compound & space group & case & functional & remark & result \\
\hline
Co solute atom in the Σ9 (221)/[1-10] symmetric tilt GB of face-centred cubic Rh & - & X_Rh substitutional at the GB, distance to GB plane 3.6 Å, one X atom per 0.87 nm² & r2SCAN & this method missed its lab check & segregation energy relative to a substitutional site in bulk Rh (negative = favorable segregation) -0.08 eV \\
gaseous SiOI & - & name: iodooxosilicon & ωB97X-D3(BJ) & - & Hirshfeld charge of the silicon atom 0.41 e; Hirshfeld charge of the oxygen atom -0.41 e; Hirshfeld charge of the iodine atom 0.01 e; Hirshfeld spin population ρ_spin(Si) 0.53; Hirshfeld spin population ρ_spin(O) 0.18; Hirshfeld spin population ρ_spin(I) 0.28 \\
free-standing (111) slab of polar orthorhombic (Pca21) Hf0.5Zr0.5O2 with 5 cation layers & - & polar axis c, Hf and Zr in alternate planes, with 1 × (O replaced by N on the positive face and H⁺ added on the negative face) per 45 Å² cell & one-shot HSE06 on r2SCAN+rVV10 orbitals and geometries & not checked against measurements & surface energy γ (mean of both faces, relative to the crystal and free NH3 and H2O at 0 K) 1.44 J/m^2; energy with respect to the bulk monoclinic (P21/c) phase and isolated NH3 and H2O molecules at 0 K 473.1 meV per cation; energy of the parent bulk crystal relative to the bulk monoclinic (P21/c) phase 66.1 meV per cation; ΔE_rxn per surface charge pair for bare slab + NH3 → modified slab + H2O 0.802 eV \\
amorphous phase of In-Ga-Zn-O with 1:3:2 cation stoichiometry & - & In atom (neighbours O at 2.05, 2.11, 2.19, 2.21, 2.27 and 2.39 Å; nearest metal Ga at 2.99 Å), pristine, quenched model 2 & r2SCAN & not checked against measurements; a learned potential made the glass & initial-state contribution to the In 1s binding energy shift from the average over In atoms in the defect-free film -0.31 eV \\
Cl⁻ formation from gaseous TaCl4(NSi2H6) by electron-induced ion-pair dissociation, leaving TaCl3(NSi2H6)⁺ & - & - & r2SCAN-D4//ωB97X-D3(BJ) & not checked against measurements & thermodynamic threshold (T = 0 K) 6.73 eV \\
single Ir adatom on chlorinated monoclinic HfO2(-111), with 2.3 terminal Cl and 6.9 bridging Cl per nm² & - & including reactions with the surface & rev-vdW-DF2 & the same calculation in r2SCAN+rVV10 missed its lab check; it reacts with the surface, and a lower structure may well be missing & energy released on adsorbing a free atom from vacuum (positive if exothermic) 4.32 eV \\
bare α-Al2O3(0001) & - & ordered monolayer of the phosphonic acid C12H27O3P (R-PO(OH)2 → RPO3H* + H*, R = dodecyl, H* on a surface anion), 3.41 molecules per nm², 2 per cell & rev-vdW-DF2 & this kind of calculation missed its lab check; such changes were mostly too negative; protons moved, so the layer isn't quite the equation's product; includes a rearrangement of the surface & Φ_coated − Φ_uncoated (step in E_vac at zero band bending) -0.63 eV \\
zinc-blende GaAs & F-43m, #216 & Nb substituting for Ga (Nb_Ga) & DD-RSH-CAM & - & maximum stable charge state, q_max 1 e; lowest stable charge state 0.00 e \\
LaCl3 (10-10) surface & - & top La atom (originally bonded to 8 Cl) carrying 2 OiPr (the surface has 2 Cl fewer), surface unit cell of 1.96 nm² & r2SCAN+rVV10 & - & Bader charge on La 2.18 e; total ligand charge from Bader analysis -1.38 e; Δz(La), outward positive 0.03 Å; shortest La–surface bond length 2.91 Å; remaining back-bond count of the La atom to the surface 6 \\
diamond cubic Si & Fd-3m, #227 & substitutional Ge neighboring substitutional N (Ge_Si–N_Si), charge -1, C3v symmetry, local vibrational mode: the only one, 2-fold degenerate & PBEsol at r2SCAN's lattice & - & harmonic wavenumber for a supercell of 64 lattice sites with single-k-point sampling 679 1/cm \\
the reaction CH3C(O)2CHC(CH)O* + O* → CH3C(O)2CHC(C)O* + OH* on Mo(110) & - & - & RPBE//rev-vdW-DF2 & not checked against measurements & ΔE of reaction with adsorbates at infinite separation 0.83 eV \\
amorphous phase of In-Ga-Zn-O with 1:4:1 cation stoichiometry & - & O atom (bonded to 2 Ga and 1 Zn; 3.84 Å from the defect) at interstitial H (charge -1; as H on metal; nearest metals Zn at 1.6 Å, Ga at 1.8 Å, Ga at 2.7 Å, Ga at 3.4 Å and Ga at 3.4 Å) & r2SCAN & such values missed their lab check; a learned potential made the glass; usually not the lowest form at this charge & ¹⁷O quadrupole coupling C_Q (eQV_zz/h) 5.19 MHz; electric field gradient asymmetry parameter 0.18 \\
orthorhombic HfSi & Pnma, #62 & nitrogen displaced off-center from the silicon lattice site & PBEsol + defect scattering theory & not checked against measurements; only the initial slope, as a whole at.% may add far less; spin-orbit coupling would change it & orientationally averaged specific residual resistivity (dilute limit) 38.9 μΩ cm per at.% \\
asymmetric 90° grain boundary (0 0 -1)/(2 -1 0) in D022 Al3Ti & - & - & r2SCAN & - & interface excess volume per area 0.12 Å; minimum Al-Al internuclear distance 2.44 Å; min. Al-Ti interatomic distance, d_min 2.60 Å; minimum Ti-Ti internuclear distance 2.94 Å \\
the reaction CH2NH* → CHNH* + H* on Ni/Si-terminated NiSi(111) & - & - & harmonic transition-state theory on r2SCAN+rVV10//rev-vdW-DF2 & the same calculation in rev-vdW-DF2 missed its lab check on barriers & log10(k_1/s⁻¹), forward step, T = 200 °C 5.5; log10(k_1/s⁻¹), forward step, T = 300 °C 6.9; log10(k_1/s⁻¹), forward step, T = 400 °C 7.9; log10 of the backward rate constant in site⁻¹ s⁻¹ at 300 °C and unit coverages 6.5; log10 of the reactive sticking probability at 300 °C 0.0 \\
Pca2₁ Hf0.5Zr0.5O2 with 6.25% Ti on the cation sites & - & (001) film, in-plane biaxial strain +3%, a single quasi-random Hf15Zr15Ti2O64 configuration & LDA & not checked against measurements & lattice parameter a 5.341 Å; lattice parameter b 5.125 Å; lattice parameter c 4.917 Å \\
Cu3Au-type Pd3Pb & - & geometry optimized at the r²SCAN level & LAK + Boltzmann transport with a constant mean free path & the same calculation in r2SCAN missed its lab check & 1/(e·abs(mean R_H)) at 295 K 0.145 ×10²² cm⁻³; μ_H/λ at 295 K (mean free path λ in nm) 8.08 cm²/Vs \\
Pt2Al3 & P-3m1 & off-center N on Pt's site & RPBE & not checked against measurements & ΔE_f relative to the most stable N site (Pt-rich limit set by E_f = 0 for a native defect) 0.46 eV; ΔE_f relative to the most stable N site (Al-rich limit set by E_f = 0 for a native defect) 0.00 eV; formation energy relative to the most stable N site, at the midpoint of the chemical potential range 0.00 eV \\
loss of one F atom from adsorbed RuF2 to the surface, forming RuF* and F*, on Al-terminated RuAl(100) & - & - & rev-vdW-DF2 & this method missed its lab check; the barrier may be too low, as DFT didn't follow the whole path; an earlier saddle may be higher & intrinsic activation energy of the surface step, from the adsorbed reactant 0.20 eV \\
gas-phase DI channel e⁻ + GeOF2 → 2e⁻ + GeOF⁺ + F & - & - & PBE0-D3(BJ)//ωB97X-D3(BJ) & not checked against measurements & thermodynamic threshold (T = 0 K) 14.71 eV \\
Al0.67Sc0.33N (wurtzite), Y content 8.33% of cation sites & - & (0001) film, in-plane biaxial strain +3%, a single quasi-random Al28Sc16Y4N48 configuration & r2SCAN+rVV10 & - & effective CN of Al 3.9; average length of bonds to Al 1.935 Å; effective CN of Sc 4.2; average length of bonds to Sc 2.120 Å; effective CN of Y 4.4; average length of bonds to Y 2.252 Å \\
H-covered Si0.5Ge0.5(100)-(2×1) in which both atoms of every dimer carry one H each & - & reaction Si-H* + SiH2Cl2 → Si-Cl* + SiH3Cl, 1.22 nm² surface unit cell & r2SCAN+rVV10 & one random arrangement of the alloy & bond distance of the new Si-Cl bond in the final state 2.08 Å \\
C2H6/C54-TiSi2(001), clean surface & - & non-dissociative adsorption, θ = 0.64 nm⁻² & r2SCAN+rVV10 & the thin slab distorts; the surface is metastable, as it has a lower form & slab deformation energy 0.03 eV; adsorbate deformation energy 0.02 eV; ΔE_int of the deformed adsorbate and slab -0.48 eV; nonlocal correlation contribution to the adsorption energy (dispersion) -0.19 eV \\
NiAl & Pm-3m & Co migration by the vacancy mechanism, on Al's site, paired with a vacancy of Al & PBEsol on r2SCAN geometries & not checked against measurements & E_b(solute–vacancy), with E_b > 0 for attraction 0.09 eV \\